Fe4CoPd6Pt7 (Pmm2) was studied in DFT-r2SCAN, where its net moment equals 1.10 μB/atom.
Within r²SCAN+rVV10, Pd2SeS (P21/c) is found to have a net moment of 0.00 μB/atom.
Within r²SCAN+U, lithium chromium oxide (P-3m1) is found to have a net moment of 0.00 μB/atom.
Sn4O5F6 (Cmmm) was studied in DFT-HSE06, where its net moment equals 0.00 μB/atom.
ZrTa3Fe7Co (P3m1) was studied in DFT-r2SCAN, where its net moment equals 1.37 μB/atom.
Within r²SCAN+rVV10, InSnSiN3 (Pmn2_1) is found to have a net moment of 0.00 μB/atom.
Within r²SCAN+rVV10, nickel nitride (P6_322) is found to have a net moment of 0.00 μB/atom.
Within DFT-r2SCAN, TiWN3 (C2/c) is found to have a net moment of 0.00 μB/atom.
Within DFT-r2SCAN, MoMn3C (P-4m2) is found to have a net moment of 0.00 μB/atom.
Within DFT-r2SCAN, GaHfN2 (P2/m) is found to have a net moment of 0.00 μB/atom.
Al3BN4 (Pmn2_1) was studied in DFT-r2SCAN, where its net moment equals 0.00 μB/atom.
SmPtGeBr7 (Ibam) was studied in r²SCAN+rVV10 (remark: 4f moments left out), where its net moment equals 0.00 μB/atom.
Within DFT-r2SCAN, Sc2TiPt3 (Immm) is found to have a net moment of 0.00 μB/atom.
Within DFT-r2SCAN, Al2TiO5 (C2/c) is found to have a net moment of 0.00 μB/atom.
Ta3CoB4 (P2_1/m) was studied in DFT-r2SCAN, where its net moment equals 0.00 μB/atom.
Within r²SCAN+rVV10, Re3Se4F (P-1) is found to have a net moment of 0.00 μB/atom.
Within DFT-r2SCAN, Ba2AgScO4 (P4/mmm) is found to have a net moment of 0.00 μB/atom.
ordered Sn0.75Ge0.25Te (Pm) was studied in r²SCAN+rVV10, where its net moment equals 0.00 μB/atom.
PdTiO2 (P-3m1) was studied in r²SCAN+U (remark: the magnetic order is undecided), where its net moment equals 0.11 μB/atom.
Within r²SCAN+rVV10, MgMoF8 (P-3) is found to have a net moment of 0.00 μB/atom.
MgBeSiC2 (P3m1) was studied in DFT-r2SCAN, where its net moment equals 0.00 μB/atom.
Within DFT-r2SCAN, Li4CaSeI4 (P3m1) is found to have a net moment of 0.00 μB/atom.
W4Fe2Ge (I4/mmm) was studied in DFT-r2SCAN, where its net moment equals 0.74 μB/atom.
Fe6WO12 (R-3) was studied in DFT-r2SCAN, where its net moment equals 0.00 μB/atom.